First-principles data

crystal, space group, case, functional, remark, result
Y3RhGa3Sn2, -, "slab model of the (10-10) surface, ca. 12 Å thick, in the ordered crystal's own setting, outermost Sn sites occupied by Pb", PBEsol, -, density of states within about 0.2 eV of the Fermi energy 0.561 states/eV per atom
Ir2CuO6(100) surface, P42/mnm, 4.5 Å thick, PBEsol, -, density of states within about 0.2 eV of the Fermi energy 0.773 states/eV per atom
Ag5Sn(100) surface, Cmmm, 8.4 Å thick, r2SCAN+D3(BJ), -, density of states within about 0.2 eV of the Fermi energy 0.277 states/eV per atom
Ni3Fe(110) surface, P4/mmm, 3.5 Å thick, HSE06, -, density of states within about 0.2 eV of the Fermi energy 0.168 states/eV per atom; degree of spin polarisation around EF 69.91 %; largest local magnetic moment (spin contribution) 3.350 μB
InAl5, P4/mmm, "(110) surface, 10.4 Å film", r2SCAN, -, density of states within about 0.2 eV of the Fermi energy 0.410 states/eV per atom
CoNbGe2, P4/nmm, -, r2SCAN+rVV10, -, density of states within about 0.2 eV of the Fermi energy 0.479 states/eV per atom
TaMoNiAl, F-43m, -, r2SCAN+rVV10, -, density of states within about 0.2 eV of the Fermi energy 0.330 states/eV per atom; Fermi-surface average of vF 2.279 10⁵ m/s
LiMoOsAl(110) surface, F-43m, 4.3 Å thick, vdW-DF-cx, -, density of states within about 0.2 eV of the Fermi energy 0.991 states/eV per atom
AgSn5(100) surface, Cmmm, 7.5 Å thick, GAM, doubtful, density of states within about 0.2 eV of the Fermi energy 0.522 states/eV per atom
RuRh2Co, P4/mmm, "(110) surface, 5.6 Å film", PBEsol, -, density of states within about 0.2 eV of the Fermi energy 1.663 states/eV per atom; degree of spin polarisation around EF -25.70 %; largest local magnetic moment (spin contribution) 1.683 μB
La3Pd2Sn4(010) surface, C2/m, 9.4 Å thick, SOGGA, -, density of states within about 0.2 eV of the Fermi energy 0.688 states/eV per atom
AlB2, P6/mmm, "(11-20) surface, 4.5 Å film", r2SCAN, -, density of states within about 0.2 eV of the Fermi energy 0.298 states/eV per atom
beta-molybdenum monoboride(100) surface, -, 4.7 Å thick, PBEsol, -, density of states within about 0.2 eV of the Fermi energy 0.709 states/eV per atom
AgCu3(110) surface, P4/mmm, 5.7 Å thick, r2SCAN, doubtful, density of states within about 0.2 eV of the Fermi energy 0.383 states/eV per atom
NbV2C2(11-20) surface, R-3m, 10.5 Å thick, PBEsol, -, density of states within about 0.2 eV of the Fermi energy 0.617 states/eV per atom
Fe3Si4, C2/m, "(001) surface, 8.9 Å film", r2SCAN, -, density of states within about 0.2 eV of the Fermi energy 0.508 states/eV per atom; degree of spin polarisation around EF -23.64 %; largest local magnetic moment (spin contribution) 2.167 μB
BaSrPtZn(11-20) surface, R3m, 8.9 Å thick, LDA, -, density of states within about 0.2 eV of the Fermi energy 0.535 states/eV per atom
Hf2CrIn(110) surface, P4/mmm, 4.6 Å thick, r2SCAN, doubtful, density of states within about 0.2 eV of the Fermi energy 1.042 states/eV per atom
ZrPd4Al3, R-3m, "(10-10) surface, 6.3 Å film", rev-vdW-DF2, -, density of states within about 0.2 eV of the Fermi energy 0.565 states/eV per atom
NiAg2Cu4, I4mm, "(100) surface, 6.9 Å film", LDA, -, density of states within about 0.2 eV of the Fermi energy 0.514 states/eV per atom
V3WRu2, -, "slab model of the (010) surface, ~13 Å thick ({110} of the parent cubic lattice)", PBEsol, -, density of states within about 0.2 eV of the Fermi energy 0.855 states/eV per atom
LaRh2CoGa4, R-3m, -, WC, -, density of states within about 0.2 eV of the Fermi energy 0.424 states/eV per atom
CaPd2InGa, -, "slab model of the (100) surface, ca. 9 Å thick, in the ordered crystal's own setting, outermost Ga sites occupied by Al", N12, -, density of states within about 0.2 eV of the Fermi energy 0.515 states/eV per atom
ZrTiN, Pmmn, -, HSE06, -, density of states within about 0.2 eV of the Fermi energy 0.483 states/eV per atom
TaPt, Pmma, -, HSE06, -, density of states within about 0.2 eV of the Fermi energy 0.652 states/eV per atom; Fermi-surface average of vF 4.430 10⁵ m/s
PtPdIn(010) surface, C2/m, 8.2 Å thick, HSE06, -, density of states within about 0.2 eV of the Fermi energy 0.321 states/eV per atom
Mg4Ag5Bi, P4/mmm, "(110) surface, 4.8 Å film", LDA, doubtful, density of states within about 0.2 eV of the Fermi energy 0.399 states/eV per atom
FeNb2S6, C2/m, -, rVV10, -, density of states within about 0.2 eV of the Fermi energy 0.324 states/eV per atom; degree of spin polarisation around EF -46.37 %; largest local magnetic moment (spin contribution) 2.171 μB
MnSnSe4, C2/m, "2D sheet, 2 monolayers", v2-sregTM, -, density of states within about 0.2 eV of the Fermi energy 0.241 states/eV per atom; degree of spin polarisation around EF 21.24 %; largest local magnetic moment (spin contribution) 3.082 μB
Pd2Au8Al(100) surface, C2/m, 13.8 Å thick, r2SCAN, -, density of states within about 0.2 eV of the Fermi energy 0.327 states/eV per atom
Pd7InGe2, I4/mmm, -, rev-vdW-DF2, -, density of states within about 0.2 eV of the Fermi energy 0.300 states/eV per atom
Ti5Si(100) surface, Cmmm, 5.9 Å thick, r2SCAN+rVV10, -, density of states within about 0.2 eV of the Fermi energy 1.065 states/eV per atom